transition-state theory on optB88-vdW//r2SCAN+rVV10 predicts that the reaction MoO2Cl2 → MoO2Cl* + Cl* at a full inhibitor layer of butylamine (bound by BuNH2 → C4H10N* + ½ H2; 5.9 per nm²), less one molecule per cell, on pristine Mo(110) (1.54 nm² cell, gas at 10 Pa) (remark: not checked against measurements; from a constrained structure, not a true saddle; the adsorbed precursor is ionized, so this holds only at about one per cell; the inhibitors move aside, over an unknown barrier; the rate leaves out the wait in a deeper state, so may be far too fast; the top may be a constrained point on the way into the layer; with estimated vibrations) has a log10 of net reaction events per site per second at 250 °C, disregarding competing reactions of -4.8, a log10 of net reaction events per site per second at 400 °C, disregarding competing reactions of -3.9 and a log10 of net reaction events per site per second at 550 °C, disregarding competing reactions of -3.2.
ωB97M(2)//PBE0-D3(BJ) predicts that the gas-phase reaction AlCl2(NHMe) → AlCl2 + NHMe (remark: not checked against measurements) has a BDE_298 of 419.3 kJ/mol.
r2SCAN+rVV10 gives the (31-40) 180° domain wall in wurtzite GaN (an IDB* with a kink every 3½ cells, whose step moves those kinks, at -3% biaxial strain across the polar axis) (remark: this method missed its lab check) an expansion normal to the domain wall of 5 pm.
r2SCAN+rVV10//rev-vdW-DF2 gives CH$_{3}$CH$_{2}$CHC adsorbed on the Ru(0001) surface (remark: the same calculation in rev-vdW-DF2 missed its lab check) an energy of formation from CH$_{4}$(g) and H$_{2}$(g) of 2.49 eV.
RPBE//rev-vdW-DF2 gives Ti(CH$_{3}$CH(CH$_{2}$)CH$_{3}$)Br$_{3}$* + H* → TiBr$_{3}$* + CH$_{3}$CH(CH$_{3}$)CH$_{3}$* on the Al-terminated Al$_{3}$Ti(110) surface a ΔE‡ from the separately adsorbed reactants of 0.48 eV.
CCSD(T)//ωB97X-D3(BJ) gives the gas-phase dissociative electron attachment e⁻ + Sn(OEt) → Sn⁻ + OEt (remark: not checked against measurements; a structure keeps a stray imaginary mode) a 0 K thermochemical threshold energy of 1.95 eV.
RPBE//rev-vdW-DF2 predicts that the surface reaction Ir(CH$_{2}$CHCH$_{2}$)$_{2}$(ads) + H(ads) → Ir(CH$_{2}$CHCH$_{2}$)(ads) + CH$_{3}$CHCH$_{2}$(ads) on Ir(211) has a ΔE‡ from the separately adsorbed reactants of 1.19 eV.
ωB97X-D3(BJ) gives gaseous Mo(C2H4)(CO)4⁺ (doublet, cation of: tetracarbonyl(ethylene)molybdenum) a minimum Hirshfeld spin population on a single CO ligand of 0.00 and a max. Hirshfeld spin population per carbonyl ligand of 0.13.
HSE06-D3(BJ)//r2SCAN+rVV10 predicts that the reaction O-Sn(NMe2)3* + H2O → O-Sn(NMe2)2(OH)* + HNMe2 (co-reactant's ligand exchange; following O-H* + Sn(NMe2)4 → O-Sn(NMe2)3* + HNMe2; the grafted Sn is bonded to two O of the surface) on a-InGaZnO$_{4}$ with 6.9 OH/nm² (1.16 nm² cell) (remark: not checked against measurements; one patch of a glass that a learned potential made) has a precursor-state adsorption energy before reaction (negative = bound) of -0.84 eV, a reaction energy from separated reactants to separated products of -0.24 eV, a reaction energy at the most stable site found, from separated reactants to separated products of -0.30 eV, a reaction energy from separated reactants to adsorbed products, before desorption of -1.26 eV and a desorption energy E$_{des}$ (gaseous product) of 1.02 eV.
r2SCAN+rVV10 predicts that the reaction Mo(C6H6)* + H2 → MoH(C6H6)* + H* (with that H on an atom that held the fragment, with further changes of bonds) on amorphous Si3N4 with 4.3 NH2 and 4.3 NH per nm², carrying the product of Mo(C6H6)2 → Mo(C6H6)* + C6H6 (1.16 nm² cell) (remark: not checked against measurements; a lower path may exist; its edge-sharing tetrahedra may be unusually reactive; one patch of a glass that a learned potential made; the precursor's own reaction is doubtful; the slab has a lower form) has an apparent barrier (transition state vs. separated reactants) of 1.33 eV.
HSE06 hybrid DFT predicts that Cl on O's site next to F on O's site in monoclinic ZrO2 in P21/c (in its lowest form at each charge) (remark: not checked against measurements) has an Ω$_{rel}$ for q = +2 with E$_{F}$ at the valence-band maximum of 5.3 Å^3, a relaxation volume for q = +2, E$_{F}$ at the CBM of 4.1 Å^3, a ∂E^f/∂ε$_{biax}$, (001) plane, tensile ε > 0, q = +2, E$_{F}$ = VBM of -189 meV/% and a first derivative of the defect formation energy with respect to tensile strain, [100] uniaxial stress, q = +2, Fermi level pinned at the top of the valence band of 43 meV/%.
HSE06-D3//r2SCAN+rVV10 predicts that Ta(NtBu)(NEt2)3 adsorbed on amorphous Al2O3 with 7.2 F per nm² (coverage 0.45 per nm², intact) (remark: not checked against measurements; one small patch, and a learned potential made the glass; the surface is metastable, as it has a lower form; a bond of the surface opens) has an adsorption energy, defined as E(adsorbate/surface) − E(surface) − E(free adsorbate) of -2.39 eV.
HSE06 hybrid DFT gives vanadium in an interstitial position in diamond-cubic Ge (net spin 3 μB at charge +2 and 4 μB at charge +1) a mass-weighted atomic displacement between the relaxed +2 and +1 charge states of 0.70 amu^½ Å and a ΔR$_{max}$ between charge states +2 and +1 of 0.02 angstrom.
PBEsol ΔSCF on r2SCAN+rVV10 geometries predicts that a B atom (bonded to 3 H, and to O of the surface) of intact adsorbed BH3 on amorphous SiO2 with 4.1 OH per nm² (coverage 0.69 per nm²) (remark: its lab check passed, but had no case like this; one small patch, and a learned potential made the glass; the surface is metastable, as it has a lower form; at best metastable, as a reacted form is lower) has a binding energy E$_{b}$ of the boron 1s level with respect to the vacuum level of the surface without adsorbates (calibrated to one measured line) of 194.77 eV.
HSE06-D3(BJ)//r2SCAN+rVV10 gives the reaction La(OCH3)2* + F* + CH3OH(g) → La(OCH3)3* + HF(g) at a top La atom (originally bonded to 9 F) on LaF3(0001) (1.33 nm² cell) (remark: not checked against measurements) a ligand-uptake reaction energy of 0.58 eV.
ωB97X-D3(BJ) predicts that gaseous HfCl4(PMe3)⁻ (doublet, anion of: tetrachloro(trimethylphosphine)hafnium) has an energy of zero-point vibrations of 3.247 eV.